Calculated properties

At the DD-r2SCAN level, the Mn(Zr) defect in baddeleyite (zirconium oxide) (global-minimum configuration found for each charge state) (remark: the supercell may bias an open shell's anisotropy; not checked against measurements) shows a minimum principal component of the elastic dipole tensor, charge state -1, Fermi level at the valence band maximum (positive for expansion) of -6.6 eV, an elastic dipole P_mid (intermediate eigenvalue, positive for outward expansion of the crystal), charge -1, EF = VBM of 0.6 eV and a largest elastic dipole eigenvalue at charge -1, Fermi energy at the valence-band maximum (positive if the lattice expands) of 1.5 eV.
According to r2SCAN on r2SCAN+rVV10 geometries, the adsorbed product of the step O-H* + SiMe3Cl → O-SiMe2Cl* + CH4 on a-SiO2 (4.1 OH/nm²) (at a coverage of 0.69/nm²) (remark: one small patch, and a learned potential made the glass; the surface is metastable, as it has a lower form; the product may have lower forms) has an adsorbate-induced VL shift vs. the surface before adsorption of -0.24 eV.
According to PBE0-D3(BJ)//ωB97X-D3(BJ), the gas-phase dissociative ionization e⁻ + ZnCl2(NHMe2) → ZnCl2 + HNMe2⁺ + 2 e⁻ (remark: not checked against measurements) has a thermochemical reaction threshold ΔE(0 K) of 9.10 eV.
According to r2SCAN+rVV10, trimethyl(pyrrolidino)silane adsorbed on bare Ru(0001) (adsorbed without dissociation, 0.99/nm²) (remark: this method missed its lab check) has an Ead (negative values indicate attraction to the surface) of -1.51 eV.